First-principles data

When anatase TiO2 with 1 Al for Ti and 1 V for Ti in 16 formula units (lowest arrangement found, stress-free, space group P1) is calculated with PBEsol (remark: not checked against measurements), the lowest Γ-point optical phonon frequency (48-atom cell, no LO-TO splitting) is 71 cm^-1 and the highest long-wavelength optical phonon frequency (48-atom cell, no longitudinal-transverse splitting) is 845 cm^-1.

When a (110)-oriented TiO2/GeO2 superlattice in the rutile structure (2 and 1 cation planes in turn, stress-free, space group Cmmm) is calculated with PBEsol (remark: not checked against measurements), the lowest Γ-point optical phonon frequency (36-atom cell, no LO-TO splitting) is 48 cm^-1 and the highest long-wavelength optical phonon frequency (36-atom cell, no longitudinal-transverse splitting) is 808 cm^-1.

When Hf-substituted anatase TiO2 (2 Hf on Ti sites per 8 formula units) (one SQS supercell relaxed to zero stress, P-1 symmetry) is calculated with PBEsol (remark: not checked against measurements; functionals give different space groups), the lowest Γ-point optical phonon frequency (24-atom cell, no LO-TO splitting) is 24 cm^-1 and the highest long-wavelength optical phonon frequency (24-atom cell, no longitudinal-transverse splitting) is 833 cm^-1.

When rutile-type TiO2 ((001) film, in-plane strain 25% of that for full clamping to SnO2, space group I212121) is calculated with PBEsol (remark: not checked against measurements; its symmetry isn't settled; a negative frequency is imaginary), the lowest Γ-point optical phonon frequency (24-atom cell, no LO-TO splitting) is -7 cm^-1 and the highest long-wavelength optical phonon frequency (24-atom cell, no longitudinal-transverse splitting) is 782 cm^-1.

We ran PBEsol on rutile-type TiO2 ((110) film strained 50% of the way to the lattice of IrO2, space group Cmm2) (remark: not checked against measurements) and found that its lowest Γ-point optical phonon frequency (24-atom cell, no LO-TO splitting) is 60 cm^-1 and its highest long-wavelength optical phonon frequency (24-atom cell, no longitudinal-transverse splitting) is 812 cm^-1.

When rutile-phase TiO2 doped substitutionally with 1 Mg in place of Ti and interstitially with 2 H per 8 formula units (most stable of the configurations tested, unstressed, monoclinic Cm) is calculated with PBEsol (remark: not checked against measurements), the lowest Γ-point optical phonon frequency (26-atom cell, no LO-TO splitting) is 65 cm^-1 and the highest long-wavelength optical phonon frequency (26-atom cell, no longitudinal-transverse splitting) is 3212 cm^-1.

We ran PBEsol on rutile-type TiO2 ((111)-oriented film, in-plane lattice constants fixed to those of WO2, space group C2/c) (remark: not checked against measurements) and found that its lowest Γ-point optical phonon frequency (24-atom cell, no LO-TO splitting) is 61 cm^-1 and its highest long-wavelength optical phonon frequency (24-atom cell, no longitudinal-transverse splitting) is 780 cm^-1.

We ran PBEsol on anatase-type TiO2 with Ti-site co-doping by 1 Zn and 1 W per 8 formula units (minimum-energy configuration among those examined, no residual stress, sp. gr. P-42m) (remark: not checked against measurements) and found that its lowest Γ-point optical phonon frequency (24-atom cell, no LO-TO splitting) is 62 cm^-1 and its highest long-wavelength optical phonon frequency (24-atom cell, no longitudinal-transverse splitting) is 842 cm^-1.

When perovskite SrHfO3 with 1 Sr replaced by Mg in a supercell of 8 formula units (stress-free, space group Pm) is calculated with PBEsol (remark: not checked against measurements), the lowest Γ-point optical phonon frequency (40-atom cell, no LO-TO splitting) is 69 cm^-1 and the highest long-wavelength optical phonon frequency (40-atom cell, no longitudinal-transverse splitting) is 816 cm^-1.

We ran PBEsol on a (111)-oriented rock-salt MgO/BeO superlattice ((m, n) = (5, 1) cation layers, stress σ = 0, space group C2/m) (remark: not checked against measurements) and found that its lowest Γ-point optical phonon frequency (48-atom cell, no LO-TO splitting) is 112 cm^-1 and its highest long-wavelength optical phonon frequency (48-atom cell, no longitudinal-transverse splitting) is 1024 cm^-1.

When hafnium-alloyed rutile TiO2 containing 1 Hf in place of Ti per 8 formula units (coherent (110) epilayer on SnO2 substrate, SG P1) is calculated with PBEsol (remark: not checked against measurements; functionals give different space groups; for one orientation of the dopants), the lowest Γ-point optical phonon frequency (24-atom cell, no LO-TO splitting) is 62 cm^-1 and the highest long-wavelength optical phonon frequency (24-atom cell, no longitudinal-transverse splitting) is 808 cm^-1.

We ran PBEsol on rutile-type TiO2 (pseudomorphic (110) layer, biaxial strain ε_∥ = +1%, Imma) (remark: not checked against measurements) and found that its lowest Γ-point optical phonon frequency (24-atom cell, no LO-TO splitting) is 21 cm^-1 and its highest long-wavelength optical phonon frequency (24-atom cell, no longitudinal-transverse splitting) is 787 cm^-1.

We ran PBEsol on rutile-type TiO2 with 2 substitutional Gd on the Ti sublattice and 1 vacancy on the O sublattice per 8-formula-unit cell (lowest-energy configuration found, zero stress, space group Imm2) (remark: not checked against measurements; its symmetry isn't settled) and found that its lowest Γ-point optical phonon frequency (23-atom cell, no LO-TO splitting) is 12 cm^-1 and its highest long-wavelength optical phonon frequency (23-atom cell, no longitudinal-transverse splitting) is 814 cm^-1.

When anatase-type TiO2 with Ti-site co-doping by 1 Mg and 1 W per 8 formula units (minimum-energy configuration among those examined, no residual stress, sp. gr. P-42m) is calculated with PBEsol (remark: not checked against measurements), the lowest Γ-point optical phonon frequency (24-atom cell, no LO-TO splitting) is 66 cm^-1 and the highest long-wavelength optical phonon frequency (24-atom cell, no longitudinal-transverse splitting) is 859 cm^-1.

We ran PBEsol on rutile-type TiO2 with 2 substitutional Ga on the Ti sublattice and 1 vacancy on the O sublattice per 8-formula-unit cell (lowest-energy arrangement considered, (110) film with in-plane lattice parameters fixed to those of IrO2, SG P1) (remark: not checked against measurements; for one orientation of the dopants) and found that its lowest Γ-point optical phonon frequency (23-atom cell, no LO-TO splitting) is 70 cm^-1 and its highest long-wavelength optical phonon frequency (23-atom cell, no longitudinal-transverse splitting) is 811 cm^-1.

When the RP-type layered perovskite Sr2ZrO4 (P42/ncm phase, no external stress) is calculated with PBEsol (remark: not checked against measurements), the lowest Γ-point optical phonon frequency (28-atom cell, no LO-TO splitting) is 33 cm^-1 and the highest long-wavelength optical phonon frequency (28-atom cell, no longitudinal-transverse splitting) is 782 cm^-1.

When perovskite-type CaTiO3 co-doped on the Ti sublattice with 1 Ga and 1 Nb per 8 formula units (minimum-energy configuration among those examined, symmetry P1, at zero applied stress) is calculated with PBEsol (remark: not checked against measurements), the lowest Γ-point optical phonon frequency (40-atom cell, no LO-TO splitting) is 63 cm^-1 and the highest long-wavelength optical phonon frequency (40-atom cell, no longitudinal-transverse splitting) is 815 cm^-1.

When anatase-type TiO2 with Ti-site co-doping by 1 Ga and 1 Ta per 16 formula units (zero-stress geometry, most favorable configuration found, SG Pmm2) is calculated with PBEsol (remark: not checked against measurements), the lowest Γ-point optical phonon frequency (48-atom cell, no LO-TO splitting) is 65 cm^-1 and the highest long-wavelength optical phonon frequency (48-atom cell, no longitudinal-transverse splitting) is 856 cm^-1.

We ran PBEsol on rutile-phase TiO2 containing 2 Sc and 1 W in place of Ti atoms per 8 formula units (lowest-energy configuration found, zero stress, space group Imm2) (remark: not checked against measurements) and found that its lowest Γ-point optical phonon frequency (24-atom cell, no LO-TO splitting) is 68 cm^-1 and its highest long-wavelength optical phonon frequency (24-atom cell, no longitudinal-transverse splitting) is 872 cm^-1.

We ran PBEsol on rutile-phase TiO2 containing 1 Mg and 2 Ta in place of Ti atoms per 8 formula units (lowest-energy configuration found, zero stress, space group Imm2) (remark: not checked against measurements) and found that its lowest Γ-point optical phonon frequency (24-atom cell, no LO-TO splitting) is 20 cm^-1 and its highest long-wavelength optical phonon frequency (24-atom cell, no longitudinal-transverse splitting) is 850 cm^-1.

We ran PBEsol on germanium-alloyed rutile TiO2 containing 1 Ge in place of Ti per 8 formula units (coherent (101) epilayer on SnO2 substrate, SG P1) (remark: not checked against measurements) and found that its lowest Γ-point optical phonon frequency (24-atom cell, no LO-TO splitting) is 79 cm^-1 and its highest long-wavelength optical phonon frequency (24-atom cell, no longitudinal-transverse splitting) is 762 cm^-1.

We ran PBEsol on Ti-substituted CaTiO3 perovskite (1 Ti replacing Ca, 1 Ca vacancy, 8-f.u. cell) (zero-stress geometry, most favorable configuration found, SG Pmm2) (remark: not checked against measurements) and found that its lowest Γ-point optical phonon frequency (39-atom cell, no LO-TO splitting) is 35 cm^-1 and its highest long-wavelength optical phonon frequency (39-atom cell, no longitudinal-transverse splitting) is 827 cm^-1.

We ran PBEsol on perovskite SrTiO3 with 1 Ga for Ti and 1 interstitial H in 4 formula units (lowest arrangement found, stress-free, space group Pm) (remark: not checked against measurements) and found that its lowest Γ-point optical phonon frequency (21-atom cell, no LO-TO splitting) is 48 cm^-1 and its highest long-wavelength optical phonon frequency (21-atom cell, no longitudinal-transverse splitting) is 3194 cm^-1.

We ran PBEsol on N-substituted SrHfO3 perovskite (2 N replacing O, 1 O vacancy, 8-f.u. cell) (minimum-energy configuration among those examined, symmetry P1, at zero applied stress) (remark: not checked against measurements) and found that its lowest Γ-point optical phonon frequency (39-atom cell, no LO-TO splitting) is 42 cm^-1 and its highest long-wavelength optical phonon frequency (39-atom cell, no longitudinal-transverse splitting) is 970 cm^-1.

When perovskite SrTiO3 with 1 Sr replaced by Cd in a supercell of 8 formula units (C2, zero stress) is calculated with PBEsol (remark: not checked against measurements), the lowest Γ-point optical phonon frequency (40-atom cell, no LO-TO splitting) is 55 cm^-1 and the highest long-wavelength optical phonon frequency (40-atom cell, no longitudinal-transverse splitting) is 806 cm^-1.

We ran PBEsol on perovskite SrTiO3 with 3 Y for Sr and 3 Al for Ti in 8 formula units (one quasi-random cell, stress-free, space group P1) (remark: not checked against measurements) and found that its lowest Γ-point optical phonon frequency (40-atom cell, no LO-TO splitting) is 47 cm^-1 and its highest long-wavelength optical phonon frequency (40-atom cell, no longitudinal-transverse splitting) is 795 cm^-1.

When a (100) superlattice of rutile TiO2 and SiO2 (5 and 1 cation planes in turn, stress-free, space group P2/m) is calculated with PBEsol (remark: not checked against measurements), the lowest Γ-point optical phonon frequency (36-atom cell, no LO-TO splitting) is 76 cm^-1 and the highest long-wavelength optical phonon frequency (36-atom cell, no longitudinal-transverse splitting) is 848 cm^-1.

We ran PBEsol on perovskite CaTiO3 ((001) film at +2% biaxial strain, space group Pmn21) (remark: not checked against measurements) and found that its lowest Γ-point optical phonon frequency (20-atom cell, no LO-TO splitting) is 119 cm^-1 and its highest long-wavelength optical phonon frequency (20-atom cell, no longitudinal-transverse splitting) is 789 cm^-1.

When anatase TiO2 with 2 Er for Ti and 1 O vacancy in 12 formula units (lowest arrangement found, stress-free, space group P1) is calculated with PBEsol (remark: not checked against measurements), the lowest Γ-point optical phonon frequency (35-atom cell, no LO-TO splitting) is 65 cm^-1 and the highest long-wavelength optical phonon frequency (35-atom cell, no longitudinal-transverse splitting) is 860 cm^-1.

We ran PBEsol on perovskite CaTiO3 with 4 Ti replaced by Hf in a supercell of 8 formula units (single quasirandom supercell with P1 symmetry at zero stress) (remark: not checked against measurements) and found that its lowest Γ-point optical phonon frequency (40-atom cell, no LO-TO splitting) is 75 cm^-1 and its highest long-wavelength optical phonon frequency (40-atom cell, no longitudinal-transverse splitting) is 815 cm^-1.

When Al/F co-doped SrTiO3 perovskite (1 Al replacing Ti and 1 F replacing O per 4 f.u.) (minimum-energy configuration among those examined, symmetry P4, at zero applied stress) is calculated with PBEsol (remark: not checked against measurements), the lowest Γ-point optical phonon frequency (20-atom cell, no LO-TO splitting) is 31 cm^-1 and the highest long-wavelength optical phonon frequency (20-atom cell, no longitudinal-transverse splitting) is 829 cm^-1.

When rutile TiO2 with 1 Sr for Ti and 2 F for O in 8 formula units (lowest arrangement found, stress-free, space group Imm2) is calculated with PBEsol (remark: not checked against measurements), the lowest Γ-point optical phonon frequency (24-atom cell, no LO-TO splitting) is 42 cm^-1 and the highest long-wavelength optical phonon frequency (24-atom cell, no longitudinal-transverse splitting) is 837 cm^-1.